Computed values

1. Sr2SnO2SeS (space group Cm), +1% biaxial strain in the (100) plane: DFT-PBEsol static dielectric constant ε_0 19.4
2. Si5C (space group P3m1), at p = 4 GPa: GFN1-xTB (tight binding) atomic volume 17.6 A^3/atom
3. hcp Ir (space group P63/mmc), +3.6% biaxial strain in the (11-20) plane: hybrid DFT (HSE06) calculated band gap 0.00 eV; vs expt.: unstrained Ir (phase not stated): band gap 0 eV (metallic, no gap)
4. Ni2P (dinickel phosphide) (space group I4/mcm), at p = 8 GPa: hybrid DFT (HSE06) average DOS within approximately ±0.2 eV of the Fermi level 0.317 states/eV per atom
5. YMgB4 (space group P6/mmm), (1,1) superlattice: DFT (r2SCAN) average DOS within approximately ±0.4 eV of the Fermi level 0.262 states/eV per atom, direction-averaged Drude plasma frequency 4.129 eV, intraband plasma frequency ω_p (E ∥ ab) 4.510 eV, free-carrier plasma energy in the c direction 3.235 eV, product of resistivity and electron mean free path, averaged over directions 16.68 10⁻¹⁶ Ω m², ρλ perpendicular to the c-axis 14.20 10⁻¹⁶ Ω m²
6. Mg2ZnS3 (space group Cc): ωB97X calculated lowest direct bandgap 8.784 eV
7. FrAgO2 (space group Cmcm): DFT (r2SCAN) (remark: doubtful) hole effective mass (harmonic mean over directions) 2.815 m₀
8. SrMgSi (space group F-43m): DFT-PBEsol atomic volume 27.8 A^3/atom
9. ordered CsSnCl2.5I0.5 (space group Amm2), biaxial ε_∥ = +1%, (001) plane: hybrid DFT (HSE06) longest Cs bond length in the first coordination shell 3.958 Å, strain component in the direction normal to (001) -0.429 %
10. Y3Ru2Ni (space group P4/mmm), biaxial ε_∥ = +2%, (110) plane: DFT (LDA) average DOS within approximately ±0.2 eV of the Fermi level 0.436 states/eV per atom, energy relative to the unstrained structure 7.887 meV atom⁻¹, average in-plane stress (σ_xx + σ_yy)/2 (tensile > 0) 3.351 GPa
11. ScTlGeF6 (space group P312): DFT-PBEsol enthalpy of formation -2.78 eV per atom
12. PtSi2 (space group Pnnm): WC average DOS within approximately ±0.2 eV of the Fermi level 0.324 states/eV per atom
13. LiBS2 (lithium metathioborate) (space group I-42d): DFT-PBEsol enthalpy of formation -0.86 eV per atom
14. KRb3Sr4Bi3As (space group I4mm): Hartree-Fock+SOC largest normal-mode wavenumber at the simulation cell's Brillouin-zone center 148.3 cm^-1, ΔE_mix vs. I4mm KRb3Sr4Bi4 and I4mm KRb3Sr4As4 9.181 meV atom⁻¹
15. Ta2CrMn2Co (space group C2/m): DFT (r2SCAN) (remark: without LO-TO splitting) highest optical phonon frequency at Γ 343 cm^-1
16. ordered Hg0.25Zn0.75S (space group Cm), at p = 2 GPa: hybrid DFT (HSE06) calculated band gap 2.33 eV
17. LiSr2AgO4 (space group P4/mmm), +1.5% uniaxial strain along [001]: AM05 lowest optical phonon frequency at Γ (imaginary shown as negative) 99.55 cm^-1
18. ZnIn2GeO6 (space group R3): r2SCAN+D3(BJ) (remark: without LO-TO splitting) highest optical phonon frequency at Γ 671 cm^-1
19. ordered Hf0.5Zr0.5GeO4 (space group I-4): hybrid DFT (HSE06) calculated band gap 5.93 eV
20. GaAl2NP2 (space group Imm2), at 1.5 GPa: hybrid DFT (HSE06) calculated lowest direct bandgap 1.419 eV
21. InAl3P4 (space group P3m1), +6.75% shear strain between [0001] and [1-100]: hybrid DFT (HSE06) calculated lowest direct bandgap 2.436 eV
22. Ta2AgAl (space group I4/mmm): DFT-PBEsol ρλ along the c-axis 19.45 10⁻¹⁶ Ω m², Hill-averaged Poisson ratio 0.380
23. ordered Hf2Ni2Al0.5Ga0.5Sb (space group I-4): DFT-PBEsol hole effective mass (harmonic mean over directions) 0.840 m₀, Voigt–Reuss–Hill shear modulus 84.20 GPa, VRH-averaged elastic modulus E 211.0 GPa, largest normal-mode wavenumber at the simulation cell's Brillouin-zone center 324.1 cm^-1, ΔE_mix vs. I-42d Hf2Ni2AlSb and I-42d Hf2Ni2GaSb 0.263 meV atom⁻¹, Hill-averaged Poisson ratio 0.253
24. MgZn2SeTe2 (space group P3m1): r2SCAN+D3(BJ) (remark: doubtful: it includes the strain energy of another functional's geometry) enthalpy of formation -0.74 eV per atom